RPBE run on Ta at the Σ17(410)[001] STGB in fcc Cu, 0.79 nm² per solute atom (remark: the same calculation in r2SCAN missed its lab check) finished: minimum segregation energy over all sites, relative to a substitutional site in bulk Cu (negative if bound) = -0.79 eV
LAK on r2SCAN geometries run on Ga2O3 in the amorphous phase, Ga atom (bonded to 4 O; 3.67 Å from the defect) at an O vacancy holding one H (charge -1; as H on metal; the missing O was bonded to 3 Ga; nearest metals Ga at 1.5 Å, Ga at 1.8 Å, Ga at 2.2 Å, Ga at 3.3 Å and Ga at 3.4 Å) (remark: such values missed their lab check; a learned potential made the glass; metals trap two of the electrons) finished: ⁷¹Ga quadrupolar coupling constant C_Q = -13.4 MHz
HSE06-D3(BJ) on r2SCAN+rVV10 geometries run on single F atom on free-standing graphene, V6 vacancy (one missing hexagon), where the atom lands finished: net spin moment = 1 μB, maximum magnitude of an atomic moment opposed to the main moment, PAW-sphere integrated = 0.58 μB, μ_max (PAW sphere) = 0.59 μB
PBEsol on HSE06 geometries run on diamond-cubic Ge [Fd-3m], vacancy of Ge next to interstitial F, at the measured lattice, charge -1, spin 1, about Cs symmetry, nucleus: Ge with 4 Ge at 2.45 to 2.48 Å, 6.68 Å from the atom with the most spin, mean of 2 alike (remark: the ground state is unsure; probably depends on the cell's size; not a gapped ground state in this method; the isotropic part lacks core polarization) finished: isotropic hyperfine coupling A_iso of the ⁷³Ge nucleus = -5.71 MHz, anisotropic ⁷³Ge hyperfine coupling constant b (A∥ = a + 2b) = -0.38 MHz
HSE06 run on HfZrO4 [Pc], Al on Zr's site next to W on Hf's site, polar orthorhombic phase, Hf and Zr in alternate (001) planes, charge +2, spin 1/2, about C1 symmetry, nucleus: O with 1 Al at 1.93 Å, 1 Hf at 2.28 Å and 1 Zr at 2.53 Å, with the most spin finished: net p-electron spin within the atom's projector augmented-wave sphere = 0.630 electrons
rev-vdW-DF2 run on nitrogen interstitial in the subsurface region of Mo(100), N areal density 1.3 nm⁻², energetically preferred site between 2.15 and 4.3 Å deep finished: vibrational wavenumber of N in the frozen host (lowest of its three modes) = 394 1/cm, vibrational wavenumber of N in the frozen host (intermediate mode of three) = 397 1/cm, wavenumber ν̃ of the highest of three localised nitrogen vibrations in a static lattice = 811 1/cm
r2SCAN ΔSCF on r2SCAN+rVV10 geometries run on hydroxylated hexagonal La2O3(0001) (10.0 OH/nm²), O atom (in C5H7O2; bonded to C, and to La of the surface) of reacted acetylacetone (enol) (split into C5H7O2 (on La) and H (on O)), adsorbed at a surface density of 0.83 × 10¹⁴ per cm² (remark: its lab check passed, but had no case like this; one of several forms of this termination; the surface is metastable, as it has a lower form; the substrate's O line converged slowly; other products may be lower; a little less sure, as it converged slowly) finished: O 1s core-level shift with respect to the substrate line = 3.01 eV, ΔBE_final(O 1s) vs. substrate peak = 1.09 eV
r²SCAN run on bixbyite yttrium oxide, Hf diffusing interstitially, path: the lowest for long-range travel, charge +2 (remark: not checked against measurements) finished: migration energy barrier = 2.13 eV, volume of migration, defined as +∂E_m/∂p = 5.0 Å³, biaxial strain sensitivity of the activation energy for migration, (001) plane, tension positive, signed minimum over orientations = -176 meV/%, maximum ∂E_m/∂ε_biax over orientations, (001) plane, tensile strain positive = 63 meV/%, (∂E_m/∂ε)_min over orientations, uniaxial stress along [110], tension positive = -158 meV/%, upper limit over orientations of the slope of hopping barrier versus tensile strain, uniaxial loading along [110] = 105 meV/%
r²SCAN run on an extra Ga atom in amorphous LaAlO3, mean over cells' lowest sites (remark: not checked against measurements; a learned potential made the glass) finished: ε(3+/+) − E_v = 2.35 eV
LAK on r2SCAN geometries run on In2O3 in the amorphous phase, O atom (bonded to 3 In; 2.20 Å from the defect) at interstitial H (charge -1; as a hydroxyl; nearest metals In at 2.7 Å, In at 2.8 Å, In at 2.9 Å, In at 3.2 Å and In at 3.7 Å) (remark: such values missed their lab check; a learned potential made the glass; metals trap two of the electrons, and in HSE06 such forms are almost never as stable as charge +1) finished: ¹⁷O NMR quadrupolar coupling parameter C_Q = 4.23 MHz
optB88-vdW//rev-vdW-DF2 run on decomposition of adsorbed SiBrI3 to adsorbed SiBrI2 and adsorbed I on silicon-terminated HfSi(210) (indexed with b < c < a) (remark: the same calculation in rev-vdW-DF2 missed its lab check; it probably has a faster way to split; a reactant or product has no intact minimum) finished: apparent activation barrier, referenced to the gas-phase reactant = -3.60 eV
HSE06 run on ordered Mg0.5Zn0.5Se [P-4m2], Mg-site Sn (Sn_Mg), ordered structure, atoms exchanged with the bulk elements (remark: not checked against measurements) finished: formation energy with the Fermi level at midgap = 3.04 eV, equilibrium charge state for a mid-gap Fermi level = 2 e, formation energy at the VBM for charge state +2 = 0.10 eV, formation energy at the VBM for charge state +1 = 1.60 eV, formation energy at the VBM for charge state 0 = 3.40 eV
rev-vdW-DF2//r2SCAN+rVV10 run on GaN(0001) with a 3:4 F:top-layer Ga ratio, after substitution of 3.8 N nm⁻² by 3 F apiece, reaction N(surface) + 3/2 F2(g) → 3 F(surface) + 1/2 N2(g), periodic surface cell, 1.05 nm² in area (remark: not checked against measurements; a rebuilt layer, which a real surface needn't reach; the polar slab has an unscreened field) finished: coverage-averaged reaction energy, 0 → this coverage = -9.51 eV
TASK on r2SCAN geometries run on heavily doped InSb (F-43m) with 3.12% substitution of In by Y ([Y] = 4.5×10²⁰ cm⁻³), periodic impurity array (q = 0), undoped r2SCAN+rVV10 latt. params., w/o SOC (remark: the same calculation in HSE06 missed its lab check) finished: theoretical dopant-induced band-gap change ΔE_g between host-derived band edges = 0.156 eV
HSE06 run on zinc-blende Si0.5Ge0.5, Si-site Pd (Pd_Si), an ordered alloy, charge +1, spin 1/2, about C3v symmetry, nucleus: Ge with 4 Si at 2.40 to 2.41 Å, 7.96 Å from the atom with the most spin, mean of 3 alike (remark: sensitive to the k-mesh; the isotropic part lacks core polarization) finished: isotropic hyperfine coupling A_iso of the ⁷³Ge nucleus = -2.94 MHz, anisotropic ⁷³Ge hyperfine coupling constant b (A∥ = a + 2b) = -0.75 MHz
r²SCAN run on amorphous mixed oxide of indium, gallium and zinc in the atomic proportions 4:1:1, In atom (neighbours O at 2.04, 2.09, 2.12, 2.16 and 2.37 Å; nearest metal In at 2.98 Å; 2.83 Å from the defect) at an O vacancy holding one H (charge 0; as H on metal; the missing O was bonded to 3 In; nearest metals In at 1.9 Å, In at 2.3 Å, In at 2.8 Å, In at 3.1 Å and Ga at 3.1 Å) (remark: not checked against measurements; a learned potential made the glass; the structure isn't a minimum in HSE06; this method's Ga and In couplings were 30 to 70% too small in two measured radicals; the isotropic part lacks core polarization; this form is never the stable one in HSE06) finished: ¹¹⁵In hyperfine tensor average (A_xx + A_yy + A_zz)/3 = 132 MHz, ¹¹⁵In A-tensor principal value (smallest by absolute value) = 127 MHz, principal hyperfine parameter A_ii of ¹¹⁵In (second largest in magnitude) = 128 MHz, principal value of A(¹¹⁵In) with the largest magnitude = 140 MHz